DFT results

Li3CeBi2 (space group P-3m1) (+0.75% biaxial strain in the (10-10) plane) was studied in DFT (PBEsol), where its lowest optical phonon at the zone centre (negative if imaginary) equals 64.28 cm⁻¹.

Mg2RuGa3 (space group No. 166) (-1% equibiaxial strain in (0001)) was studied in r2SCAN meta-GGA, where its lowest optical phonon at the zone centre (negative if imaginary) equals 58.91 cm⁻¹.

NiAs-type BaO (space group No. 194) (uniaxially strained by -2.4% along [1-100]) was studied in PBEsol+D3(BJ)+SOC, where its lowest optical phonon at the zone centre (negative if imaginary) equals 87.46 cm⁻¹.

Within DFT (PBEsol), Hg5S2SeTe2 (space group C2/m) is found to have a lowest optical phonon at the zone centre (negative if imaginary) of 35.24 cm⁻¹.

Within HSE06+D3(BJ), ZrSn3Te8 (space group No. 166) is found to have a lowest optical phonon at the zone centre (negative if imaginary) of 17.17 cm⁻¹.

HfIn2Tl (space group No. 119) was studied in PET-OMat-S (machine-learned potential), where its lowest optical phonon at the zone centre (negative if imaginary) equals 49.71 cm⁻¹.

CrMn2Ni (space group No. 123) (uniaxially strained by +0.75% along [100]) was studied in MEAM (force field), where its lowest optical phonon at the zone centre (negative if imaginary) equals 166.8 cm⁻¹.

Zr2Si (space group No. 140) was studied in HSE06 hybrid DFT, where its lowest optical phonon at the zone centre (negative if imaginary) equals 151.5 cm⁻¹.